Computed values

Calculations on diffusion of the Si vacancy along the (011) twin boundary in C54 TiSi2 (cell setting with a < b < c) with DFT (r2SCAN) (remark: not checked against measurements) yield a point-defect segregation energy from bulk TiSi<sub>2</sub> (negative if exothermic) of -0.36 eV. Calculations on diffusion of the Si self-interstitial along the metastable form of the coincidence interface of C54 TiSi2(001) with N-terminated wurtzite AlN(000-1) (matched at 4:9 surface cells, rotated by 0.1°, AlN strained by 2.5% and 1.9%, with a the shortest axis and c the longest) with DFT (r2SCAN) (remark: this method missed its lab check; an idealized interface; the defect's lowest form includes an antisite, and might come apart; the clean interface may be only metastable) yield a point-defect segregation energy from bulk TiSi<sub>2</sub> (negative if exothermic) of -2.14 eV. With RPBE, we obtain for diffusion of the Si vacancy along the coincidence interface of C54 TiSi2(001) with Ti-terminated TiN(111) (lattice-matched with 7:19 surface cells at a relative rotation of 4.2°, TiN lattice strained -3.1% and -3.6%, lattice parameters ordered a < b < c) (remark: the same calculation in r2SCAN missed its lab check; an idealized interface; the host has moments that may be an artifact; not relaxed in its magnetic state; the interface was relaxed in a higher electronic state) a point-defect segregation energy from bulk TiSi<sub>2</sub> (negative if exothermic) of -1.60 eV.